formula & symmetry & system & theory & remark & result \\
\hline
(100)-oriented UV₂Al₂₀ surface & Fd-3m & terminated by 4 Al, with Al beneath & r²SCAN & - & work function 4.35 eV \\
Ag₂Ti₄O₉ & C2/m & oxygen-site fluorine (F_{O}), 4i site at (0.48, 0, 0.14) & r²SCAN with HSE06 band edges & further charges may be stable & emission width at 300 K (hole capture at charge 0) 0.59 eV \\
AgInTeS & Cc & Sn on In's site, in the growth that favours it most & r²SCAN+rVV10 with HSE06 band edges & - & formation energy with Fermi level at valence band top (charge +1) -0.14 eV; formation energy with Fermi level at valence band top (charge 0) 0.88 eV; formation energy with Fermi level at valence band top (charge -1) 1.98 eV \\
Sr₄As₂O & I4/mmm & oxygen vacancy (V_{O}) & r²SCAN+rVV10 with HSE06 band edges & further charges may be stable & transition level above valence band (+2/+1) 0.04 eV; transition level below conduction band (+2/+1) 1.79 eV; transition level above valence band (+1/0) 1.59 eV; transition level below conduction band (+1/0) 0.24 eV \\
(121)-oriented MnNi₄ surface & I4/m & MnNi₄-terminated, with MnNi₄ beneath & r²SCAN & - & outer atoms move out from slab middle (Ni) -0.06 Å; outer atoms move out from slab middle (Mn) 0.14 Å \\
kawazulite (Bi₂Te₂Se) & - & selenium-site nitrogen (N_{Se}), growth conditions most conducive to defect formation & r²SCAN+rVV10 with HSE06 band edges & - & formation energy with Fermi level at valence band top (charge 0) 3.81 eV; formation energy with Fermi level at valence band top (charge -1) 3.81 eV \\
Rh2MnSb & I4/mmm & (101) surface, ending in Mn over Rh & r²SCAN & - & work function 3.79 eV \\
BaGe2 & Pnma & interstitial H & r²SCAN with HSE06 band edges & - & zero phonon line (electron capture at charge 0) 0.68 eV; relaxation energy (electron capture at charge 0) 0.61 eV \\
β-HfMo2O8 & C2/c & N on O's site, site 8f at 0.13 0.46 0.66 & HSE & - & transition level above valence band (+3/+2) 1.52 eV; transition level below conduction band (+3/+2) 2.86 eV \\
(10-11)-oriented Ca₂NBr surface & R-3m & terminated by a half-occupied layer of Br, with Ca beneath, from the bulk band edges & r²SCAN & - & ionization energy 4.66 eV \\
(10-11)-oriented D019 Fe₃Ga surface & - & terminated by 2 Fe, with FeGa beneath & r²SCAN & - & surface energy 2.09 J/m2 \\
2H-WS₂ & - & vacancy–niobium complex (V_{W}–Nb_{W}) & HSE & - & binding energy (positive if they attract) (Nb_W(-1) + v_W(0) → Nb_W–v_W(-1)) 0.23 eV; binding energy (positive if they attract) (Nb_W(-1) + v_W(-1) → Nb_W–v_W(-2)) -0.21 eV \\
HfSnS₃ & Pnma & neutral hafnium vacancy (V_{Hf}), Hf-rich growth conditions & r²SCAN+rVV10 & - & change of net moment 0.0 μB \\
two-layer pseudowollastonite (CaSiO₃) & - & hydrogen interstitial (Hᵢ) & DD-RSH-CAM & - & transition level above valence band (+1/-1) 6.13 eV; transition level below conduction band (+1/-1) 2.79 eV \\
HfZrO4 & Pc & Mg on Hf's site next to Si on Hf's site, an ordered alloy & r²SCAN & the host may rearrange around Mg_Hf–Si_Hf(0) & binding energy (positive if they attract) (Mg_Hf(-1) + Si_Hf(+1) → Mg_Hf–Si_Hf(0)) 1.48 eV \\
Ba₂LaTaO₆ & P2₁/c & barium-on-lanthanum antisite defect (Ba_{La}) & r²SCAN with HSE06 band edges & further charges may be stable & unpaired electrons (charge +1) 0.00; unpaired electrons (charge 0) 1; unpaired electrons (charge -1) 0.00 \\